hydroxylated α-cristobalite SiO2(101) with 4.9 single silanols per nm², etch step (*O)Si(OH)3 + H2O(g) + H2O(g) → *OH + H2O(g) + Si(OH)4(g) (H2O breaking the last Si-O back bond, with a second H2O as the proton's relay; once the site has reacted with 2 H2O), surface unit cell of 1.63 nm²; ωB97M-V//r2SCAN+rVV10 with a CCSD(T) cluster correction (remark: r2SCAN+rVV10 missed its lab check on barriers; a higher saddle may lie on the way; the saddle covers only a later part of the step); E(TS) − E(adsorbed state) 2.59 eV; relative energy of the transition state, with the separated reactants as zero 1.24 eV
H-covered Si(001)-2×1 with rebonded SB steps, reaction BH3(g) + H* → BH2* + H2(g) (exchange with a surface group; the two bonds swap partners) at a surface Si atom that is rebonded to a step, 4.73 nm² cell; r2SCAN+rVV10 (remark: not checked against measurements; a higher saddle may lie on the way; the saddle covers only a later part of the step); barrier height referenced to the adsorbed state 0.69 eV; ΔE‡ measured from the infinitely separated reactants -0.15 eV